ordered In₀.₅Ga₀.₂₅Al₀.₂₅Te (I-42m), (100) surface, 4.1 Å thick film by PBEsol → valence band maximum below the vacuum level 5.07 eV
InGa3AlSb5 (Cm), (010) surface, 8.8 Å film by PBEsol → valence band maximum below the vacuum level 4.63 eV
CoTeI, V(Co)× defect in a sheet, supercell of 36 atoms by r2SCAN (remark: doubtful) → valence band maximum below the vacuum level 4.99 eV
CsNaZnS₂, (001) film, around 8 Å in thickness, indices relative to the ordered structure's axes, outermost S exchanged for Te by PBEsol+D3(BJ) → valence band maximum below the vacuum level 4.79 eV